First-principles data

aluminum–germanium co-doped tetragonal HfO2 (P42/nmc), on 12.5% and 6.25% of cation sites respectively, with 3.12% of O sites vacant as compensation, fully relaxed, single Hf26Al4Ge2O62 SQS
functional: LDA
remark: not checked against measurements; the tetragonal cell is distorted, and is tetragonal only on average
calculated band gap (counting any defect levels): 3.9 eV

boron-doped wurtzite GaN (16.7% of cation sites), (0001) film with εxx = εyy = +1% in the film plane, one Ga40B8N48 SQS supercell, all dipoles reversed together via the layered hexagonal structure
functional: HSE06 on r²SCAN+rVV10 geometries
calculated band gap (at the transition state): 3.0 eV

layered hexagonal GaN doped with 12.5 cat% Sc, held flat, fully relaxed, single Ga42Sc6N48 SQS
functional: HSE06 on r²SCAN+rVV10 geometries
remark: this method missed its lab check
calculated band gap (counting any defect levels): 2.8 eV

oxygen-deficient tetragonal Hf0.25Zr0.75O2 (P42/nmc), 4.69% of O sites vacant with no charge compensation, fully relaxed, single Zr24Hf8O61 SQS
functional: r²SCAN+rVV10
remark: not checked against measurements
calculated band gap (counting any defect levels): 1.0 eV

wurtzite Al0.75Sc0.25N with Ca on 2.08% of the cation sites and Zr on 2.08% of the cation sites, stress-free, one quasi-random Al34Sc12ZrCaN48 cell
functional: HSE06 on r²SCAN+rVV10 geometries
remark: this method missed its lab check
calculated band gap (counting any defect levels): 4.7 eV

Ni-substituted m-phase ZrO2 (P21/c) with a Ni cation fraction of 3.12% and a compensating O-vacancy fraction of 1.56%, fully relaxed, single Zr31NiO63 SQS
functional: HSE06 on r²SCAN+rVV10 geometries
remark: not checked against measurements
calculated band gap (counting any defect levels): 4.5 eV

tetragonal (P42/nmc) ZrO2 with Si on 12.5% of the cation sites, with the dopants filling adjacent cation planes in turn, normal to the polar phase's b axis, stress-free, Zr28Si4O64 cell
functional: HSE06 on r²SCAN+rVV10 geometries
remark: not checked against measurements
calculated band gap (counting any defect levels): 5.5 eV

boron-doped wurtzite GaN (8.33% of cation sites), (0001) film, εxx = εyy = +2%, single SQS cell (Ga44B4N48), lowest unconstrained switching pathway found, 48 f.u. switched
functional: HSE06 on r²SCAN+rVV10 geometries
calculated band gap (at the transition state): 3.1 eV

tetragonal (P42/nmc) Hf0.5Zr0.5O2 with Ga on 6.25% of the cation sites and compensating vacancies on 1.56% of the O sites, clamped to the polar phase's (001) plane at 0% biaxial strain, in its own lowest orientation, one quasi-random Hf15Zr15Ga2O63 cell
functional: r²SCAN+rVV10
remark: not checked against measurements; the tetragonal cell is distorted, and is tetragonal only on average
calculated band gap (counting any defect levels): 4.6 eV

antipolar orthorhombic Pbca HfO2 with a magnesium cation fraction of 3.12% and a compensating oxygen-vacancy concentration of 1.56% of O sites, Hf31MgO63 SQS supercell, one configuration, matched to the polar phase's (001) plane at 0% biaxial strain, own lowest-energy orientation
functional: r²SCAN+rVV10
remark: not checked against measurements
calculated band gap (counting any defect levels): 4.3 eV

perovskite SrTiO3 with 1 N and 1 F both substituting for O per 8 formula units, most stable of the configurations tested, unstressed, P1 space group
functional: HSE06 on r²SCAN+rVV10 geometries
remark: not checked against measurements; its symmetry isn't settled
calculated band gap: 3.2 eV

strontium- and hafnium-codoped wurtzite AlN, with 8.33% and 8.33% of cation sites occupied, respectively, fully relaxed, single Al40Sr4Hf4N48 SQS
functional: HSE
remark: this method missed its lab check
calculated band gap (counting any defect levels): 3.6 eV

SrSnO3 (hexagonal, 4H polytype), fully relaxed, space group P31c
functional: HSE06 on r²SCAN+rVV10 geometries
remark: not checked against measurements; the 4H hexagonal cell's phonons weren't tested
calculated band gap: 3.9 eV

polar orthorhombic (Pca21) Hf0.75Zr0.25O2 with La on 6.25% of the cation sites and compensating vacancies on 1.56% of the O sites, stress-free, one quasi-random Hf23Zr7La2O63 cell
functional: r²SCAN+rVV10
remark: not checked against measurements
calculated band gap (counting any defect levels): 4.0 eV

polar orthorhombic (Pca21) HfO2 with Al on 6.25% of the cation sites, Si on 3.12% of the cation sites and compensating vacancies on 1.56% of the O sites, stress-free, one quasi-random Hf29Al2SiO63 cell
functional: HSE06 on r²SCAN+rVV10 geometries
remark: not checked against measurements
calculated band gap (counting any defect levels): 5.5 eV

(La,W)-codoped HfO2 in the non-polar Pbcn phase, with La on 6.25% and W on 3.12% of cation sites, fully relaxed, single Hf29La2WO64 SQS
functional: HSE06 on r²SCAN+rVV10 geometries
remark: not checked against measurements
calculated band gap (counting any defect levels): 4.4 eV

monoclinic (P21/c) ZrO2 where Al and Ga occupy 3.12% and 3.12% of the cation sites and compensating vacancies occupy 1.56% of the O sites, fully relaxed, single Zr30AlGaO63 SQS
functional: r²SCAN+rVV10
remark: not checked against measurements
calculated band gap (counting any defect levels): 4.1 eV

polar orthorhombic Hf0.5Zr0.5O2 (space group 29) with cation-site Sb at 6.25% and compensating O vacancies on 1.56% of the O sublattice, fully relaxed, single Hf15Zr15Sb2O63 SQS
functional: HSE06 on r²SCAN+rVV10 geometries
remark: not checked against measurements
calculated band gap (counting any defect levels): 3.3 eV

AbA CbC configuration of the heterobilayer formed by H-MoSTe (bottom-up atomic sequence Te/Mo/S) over WSe2, site order bottom to top, uppercase = anion, coherently strained layers
functional: rev-vdW-DF2
remark: not checked against measurements
calculated band gap: 1.0 eV

planar-constrained layered hexagonal phase of Al0.67Sc0.33N with 4.17% of the cations replaced by Ca and 4.17% of the anions by O, fully relaxed, single Al30Sc16Ca2N46O2 SQS
functional: HSE06 on r²SCAN+rVV10 geometries
remark: this method missed its lab check
calculated band gap (counting any defect levels): 2.7 eV

zinc blende Al0.75Sc0.25N with Gd on 4.17% of the cation sites, stress-free, one quasi-random Al34Sc12Gd2N48 cell
functional: HSE06 on r²SCAN+rVV10 geometries
remark: this method missed its lab check; 4f levels left out
calculated band gap (counting any defect levels): 3.9 eV

rhombohedral perovskite AlBiO3
functional: LDA
remark: this method missed its lab check
calculated band gap: 2.9 eV

oxygen-deficient Y-doped rutile TiO2 (2 Ti-site Y and 1 O vacancy in 8 f.u.), lowest arrangement found, (110) film clamped to the lattice of SnO2, space group Imm2
functional: r²SCAN+rVV10
remark: not checked against measurements; for one orientation of the dopants
calculated band gap: 2.9 eV

antipolar orthorhombic (Pbca) ZrO2 with Gd on 6.25% of the cation sites, Ce on 3.12% of the cation sites and compensating vacancies on 1.56% of the O sites, stress-free, one quasi-random Zr29Gd2CeO63 cell
functional: r²SCAN
remark: not checked against measurements; 4f levels left out
calculated band gap (counting any defect levels): 2.3 eV

polar orthorhombic (Pca21) ZrO2 with Ti on 6.25% of the cation sites, film orientation (111), biaxial strain -1%, one Zr30Ti2O64 SQS, switching path: uniform, polar ↔ spacer layer swap
functional: HSE06 on r²SCAN+rVV10 geometries
calculated band gap (at the transition state): 4.8 eV

tetragonal TiPbO3 [P4mm, No. 99]
functional: LDA
remark: this method missed its lab check; functionals give different forms of the perovskite cell
calculated band gap: 1.5 eV

polar orthorhombic (Pca2_1) HfO2, Gd on 12.5% of cation sites, Ti on 6.25% of cation sites, compensating O vacancies on 3.12% of O sites, fully relaxed, single Hf26Gd4Ti2O62 SQS
functional: HSE06 on r²SCAN+rVV10 geometries
remark: not checked against measurements; the polar phase is strongly distorted; 4f levels left out
calculated band gap (counting any defect levels): 4.6 eV

TiO2 in the rutile structure with Ti partially replaced by Zn and W (1 and 1, respectively, in 8 formula units), lowest-energy config. found, stress = 0, SG Cm
functional: DD-PBE0 on r²SCAN+rVV10 geometries
remark: not checked against measurements; functionals give different space groups
calculated band gap: 3.3 eV

wurtzite GaN with Zn on 16.7% of the cation sites and Si on 16.7% of the cation sites, (0001) film at -2% biaxial strain, one quasi-random Ga32Zn8Si8N48 cell
functional: HSE06 on r²SCAN+rVV10 geometries
remark: this method missed its lab check
calculated band gap (counting any defect levels): 2.7 eV

lanthanum-doped wurtzite Al0.75Sc0.25N (8.33% of cation sites), (0001) film, εxx = εyy = -2%, single SQS cell (Al32Sc12La4N48), lowest unconstrained switching pathway found, 48 f.u. switched
functional: HSE06 on r²SCAN+rVV10 geometries
calculated band gap (at the transition state): 3.7 eV

wurtzite AlN with Ca on 8.33% of the cation sites and Zr on 8.33% of the cation sites, (0001) film at -3% biaxial strain, one quasi-random Al40Ca4Zr4N48 cell
functional: LDA
remark: the same calculation in HSE06 missed its lab check
calculated band gap (counting any defect levels): 2.2 eV

magnesium- and molybdenum-codoped wurtzite AlN, with 12.5% and 4.17% of cation sites occupied, respectively, fully relaxed, single Al40Mg6Mo2N48 SQS
functional: HSE06 on r²SCAN+rVV10 geometries
remark: this method missed its lab check
calculated band gap (counting any defect levels): 1.9 eV